{"formula": "gas-phase reaction TeH(iBu) → TeH2 + Me2C=CH2", "xc": "CCSD(T)//PBE0-D3(BJ)", "remark": "not checked against measurements", "reaction enthalpy at 298 K [kJ/mol]": 76.2}
{"formula": "gas-phase reaction MoOCl4 + Si(OH)(OSiH3)3 → Mo(OSi(OSiH3)3)(OH)Cl4", "case": "second reactant: a molecular model of a lone silanol; surface modeled: silica", "xc": "ωB97M-V//ωB97X-D3(BJ)", "remark": "not checked against measurements", "enthalpy of reaction at 298 K [kJ/mol]": 27.7, "Gibbs free energy of the products relative to the reactants at 100 °C and 1 bar [kJ/mol]": 106.5, "Gibbs free energy of the products relative to the reactants at 200 °C and 1 bar [kJ/mol]": 127.9, "Gibbs free energy of the products relative to the reactants at 300 °C and 1 bar [kJ/mol]": 149.0, "Gibbs free energy of the products relative to the reactants at 400 °C and 1 bar [kJ/mol]": 169.9}
{"formula": "gas-phase reaction HfCpCl3 + SiH(OSiH3)3 → Hf(Si(OSiH3)3)Cl3 + CpH", "case": "second reactant: a molecular model of a hydride; surface modeled: silica", "xc": "PBE0-D3(BJ)//ωB97X-D3(BJ)", "remark": "not checked against measurements; the new group bends back onto the metal, which a surface may not allow", "enthalpy of reaction at 298 K [kJ/mol]": 226.9}
{"formula": "gas-phase reaction CH3CH(CH3)CHC(CH3)CH3 → CH3CHCHC(CH3)CH3 + CH3", "xc": "PBE0-D3(BJ)", "reaction enthalpy at 298 K [kJ/mol]": 287.2, "ΔrS(298 K, 1 bar) [J/(mol K)]": 179}
{"formula": "Ga(CH2)(CH3)2 + CH4 abstraction channel of the gas-phase Ga(CH3)3 + CH3 reaction", "xc": "ωB97M-V//ωB97X-D3(BJ)", "enthalpy of reaction at 298 K [kJ/mol]": -23.6, "Gibbs free energy of the products relative to the reactants at 100 °C and 1 bar [kJ/mol]": -23.1, "Gibbs free energy of the products relative to the reactants at 200 °C and 1 bar [kJ/mol]": -23.2, "Gibbs free energy of the products relative to the reactants at 300 °C and 1 bar [kJ/mol]": -23.3, "Gibbs free energy of the products relative to the reactants at 400 °C and 1 bar [kJ/mol]": -23.4}
{"formula": "gas-phase reaction MoCp2H2 + NH3 → MoCp2H(NH2) + H2", "xc": "PBE0-D3(BJ)", "remark": "not checked against measurements", "reaction enthalpy at 298 K [kJ/mol]": 81.0, "entropy change of the reaction at 298 K and 1 bar [J/(mol K)]": -22}
{"formula": "gas-phase reaction Al(acac)(CH3)2 → Al(CH3)2 + acac", "case": "acac: acetylacetonate", "xc": "r2SCAN+rVV10//PBE0-D3(BJ)", "remark": "not checked against measurements", "reaction enthalpy at 298 K [kJ/mol]": 566.3}
{"formula": "gas-phase reaction Bi(OEt)3 → Bi(OH)(OEt)2 + C2H4", "xc": "ωB97M(2)//PBE0-D3(BJ)", "remark": "not checked against measurements", "reaction enthalpy at 298 K [kJ/mol]": 56.8}